Computed values

At the r2SCAN+rVV10 level, Na<sub>2</sub>Ba<sub>2</sub>Mg<sub>15</sub> (0001) (R-3m, no. 166) shows an E<sub>surf</sub> of 0.73 J m⁻². According to r2SCAN+U, Sr7Cu16CoO24 (P1) has a shear modulus G of 45 GPa and a Young's modulus (Y) of 116 GPa. At the r2SCAN+rVV10 level, the (10-2) surface of Se2O5 (P21/c) shows an E<sub>surf</sub> of 0.22 J m⁻². According to DFT-HSE06, Cu<sub>16</sub>Cd<sub>7</sub>BeSi<sub>8</sub>S<sub>32</sub> (Cm, no. 8) has a calculated bandgap of 2.42 eV. According to RPBE, Ru<sub>4</sub>Ir<sub>3</sub> (0001) (P6<sub>3</sub>/m, no. 176) (remark: on (0001), next to Ir and Ru) has a ΔE‡(N<sub>2</sub>* dissociation, RPBE) of 2.03 eV, a dissociative adsorption barrier of gas-phase N<sub>2</sub> (RPBE) of 1.76 eV, a DFT-RPBE energy of side-by-side N<sub>2</sub> dissociation products of 0.86 eV and a N<sub>2</sub> dissociation TS energy (RPBE) of 1.764 eV. According to DFT-r2SCAN, CdGa<sub>4</sub>As<sub>4</sub>Se (R3m, no. 160) has a r2SCAN electronic dielectric constant of 10.90. According to DFT-r2SCAN, Ta11O2 (P1) has an incompressibility of 226 GPa. According to DFT (LDA), CaF2-type NiSi<sub>2</sub> has an incompressibility of 168 GPa.